Computed values

the aqueous cleavage of the Si-O bond of Si(OSi(OH)3)2F-OSi(OH)3 (a cluster model of SiO2) by HF with H3O⁺ (3 further explicit waters, etchant at 1 mol/L, its parts already together, associative path) was studied in LC-ωPBE-D3(BJ)/SMD//B3LYP-D4 (remark: this method missed its lab check), where its Gibbs free energy of the reactant complex relative to the separated reactants at 25 °C equals 22.9 kJ mol⁻¹, its ΔG_TS1 referenced to the separate reactants (Si–F bond making and H transfer, T = 25 °C) equals 71.6 kJ mol⁻¹, its ΔGIM relative to the sum of the isolated reactants (adduct intermediate, T = 25 °C) equals 59.7 kJ mol⁻¹ and its G_rel of the product complex (25 °C, reference: infinitely separated reactants) equals 27.9 kJ mol⁻¹. Within transition-state theory on rev-vdW-DF2//r2SCAN+rVV10, the reaction Ti(NMe2)4 → Ti(NMe2)3* + NMe2* (Ti(NMe2)4 = tetrakis(dimethylamido)titanium) on bare W(110) (1.13 nm² cell, gas at 10 Pa) (remark: this method missed its lab check on sticking probabilities; the product can fall back, so it assumes a further step that takes 1 s; with estimated vibrations) is found to have a log10 of the site-normalised net rate (s⁻¹) at 150 °C, parallel reactions not considered of -2.7, a log10 of the site-normalised net rate (s⁻¹) at 250 °C, parallel reactions not considered of -2.2, a log10 of the site-normalised net rate (s⁻¹) at 350 °C, parallel reactions not considered of -1.9 and a log10 of the site-normalised net rate (s⁻¹) at 450 °C, parallel reactions not considered of -1.6. Within PBEsol on rescaled r2SCAN geometries, a free-standing 1.21 nm thick (100) film of NbAs [I41md] (7 atomic layers, 300 K, current along [010]) (remark: not checked against measurements; functionals differ widely on its moments) is found to have a G_ball/W (ΔEF = -0.2 eV) of 5.14 G₀/nm, a G_ball/W (ΔEF = -0.1 eV) of 5.79 G₀/nm, a G_ball/W (ΔEF = +0.1 eV) of 3.06 G₀/nm and a G_ball/W (ΔEF = +0.2 eV) of 2.95 G₀/nm. N2H4(a) → 2 NH2(a) over Ir(211) was studied in harmonic transition-state theory on RPBE//rev-vdW-DF2, where its log10 of the forward rate constant in s⁻¹ at 200 °C equals 12.8, its log10 of the forward rate constant in s⁻¹ at 300 °C equals 12.9, its log10 of the forward rate constant in s⁻¹ at 400 °C equals 13.1, its log₁₀(k_−1/s⁻¹), reverse step, per site with θ = 1 for each reacting adsorbate, T = 300 °C equals -9.1 and its log10 of the reactive sticking coefficient at 300 °C equals 0.0. Within rev-vdW-DF2, the reaction Ru(Me-amd)2(CO)2(g) + 4 NH3(g) → Ru(s) + 8 HCN(g) + 2 CO(g) + 11 H2(g) (Me-amd: N,N'-dimethylacetamidinate) (remark: this method missed its lab check, putting depositions too far uphill) is found to have a ΔE_elec of reaction of 18.04 eV, a reaction free energy ΔG(T = 200 °C, pi = 1 bar for each gas) of 4.74 eV, a reaction free energy ΔG(T = 300 °C, pi = 1 bar for each gas) of 2.57 eV and a reaction free energy ΔG(T = 400 °C, pi = 1 bar for each gas) of 0.39 eV. The reaction WF6 → WF5* + F* (opening one of the surface's Si-O bonds) on a-SiO2 with a surface OH coverage of 4.1 per nm² (1.45 nm² cell) was studied in ωB97M-V//r2SCAN+rVV10 (remark: r2SCAN+rVV10 missed its lab check on barriers; one patch of a glass that a learned potential made; the slab has a lower form), where its energy barrier with respect to the adsorbed state equals 0.88 eV and its ΔE‡ relative to the separated reactants equals 0.33 eV. Within vdW-DF2, tBuOH adsorbed on bare Rh(111) (coverage 1.01 per nm², intact) (remark: the same calculation in r2SCAN+rVV10 missed its lab check) is found to have an adsorption energy, defined as E(adsorbate/surface) − E(surface) − E(free adsorbate) of -0.65 eV. Ru substituting for Ta in TaSi2 [P6222] (rich limits set by the pure elements or spontaneous vacancies, ignoring other compounds) was studied in RPBE on r2SCAN geometries (remark: not checked against measurements), where its solution energy of Ru under Ta-rich conditions, relative to bulk Ru equals 0.68 eV and its solution energy of Ru under Si-rich conditions, relative to bulk Ru equals -0.66 eV. Within PBE0-D3(BJ)//ωB97X-D3(BJ), the electron-attachment-induced fragmentation of vapor-phase SiHFCl2 into SiHCl2⁻ and neutral F (remark: not checked against measurements) is found to have a thermochemical threshold at 0 K of 4.15 eV. Within r2SCAN-D4//rev-vdW-DF2, solid Cd(C8H20N2)(hfac)2 (C8H20N2 has SMILES CCN(C)CCN(C)CC) (molecular crystal, space group P21/c, 4 formula units per primitive cell, an ordered model of a disordered crystal) (remark: the same calculation in rev-vdW-DF2 missed its lab check on differences between like compounds) is found to have a sublimation energy at 0 K without ZPE of 129.3 kJ mol⁻¹, an enthalpy of sublimation at 298 K, estimated as the static sublimation energy minus 2RT of 124.3 kJ mol⁻¹ and a van der Waals (D4) contribution to the static-lattice sublimation energy of 76.7 kJ mol⁻¹. Within scalar-relativistic r2SCAN, the isolated neutral Na–Al diatomic system (lowest electronic state found, classical scattering by the repulsive part of the potential, Al striking Na at rest, by laboratory energy) (remark: not checked against measurements) is found to have an elastic stopping cross section at 217 eV of 250 eV Å², an elastic stopping cross section at 652 eV of 424 eV Å², an elastic stopping cross section at 2174 eV of 571 eV Å² and an elastic stopping cross section at 6521 eV of 682 eV Å². N(CH3)2 on the Al/Co-terminated (110) surface of CoAl was studied in r2SCAN+rVV10//rev-vdW-DF2 (remark: the same calculation in rev-vdW-DF2 missed its lab check; the slab's lower magnetic state isn't used), where its ΔEf (vs. CH4(g), NH3(g), H2(g)) equals 1.28 eV. Within RPBE, S at the bcc Mo Σ13 (431)[-111] symmetric tilt boundary (one solute atom per 1.01 nm²) (remark: only its sign in r2SCAN was checked against measurements) is found to have a Rice-Wang change in work of separation per solute atom, solute at its most stable site on either fracture surface (negative if embrittling) of -2.53 eV. Within RPBE on r2SCAN+rVV10 geometries, one Mo atom on a free-standing octahedral (1T) PtSe2 monolayer missing one Se atom from its upper face (remark: the same calculation in r2SCAN+rVV10 missed its lab check; a lower state that displaces an atom of the sheet isn't counted) is found to have a binding energy at the most stable site, relative to the free atom (positive = bound) of 3.31 eV and a relative energy of the deepest site (zero: adatom on pristine sheet) of -2.15 eV. gaseous InMe(NMe2)2 (name: bis(dimethylamido)(methyl)indium) was studied in B2GP-PLYP-D3(BJ)//ωB97X-D3(BJ) (remark: not checked against measurements), where its IE_v equals 7.41 eV, its adiabatic ionisation energy equals 6.92 eV, its electron affinity E(optimized neutral) − E(optimized anion) equals 0.50 eV and its E(neutral) − E(anion) at the anion's equilibrium geometry equals 1.20 eV. CH3N(C)CCHN(CH2)CH2 adsorbed on Ni-terminated δ-Ni2Si(100) (axes b < a < c) was studied in rev-vdW-DF2, where its Bader charge on the adsorbate (net) equals -1.18 e, its ΔΦ upon adsorption (1 adsorbate per 1.05 nm²) equals -1.01 eV and its highest harmonic vibrational frequency of the adsorbate equals 3064 cm-1.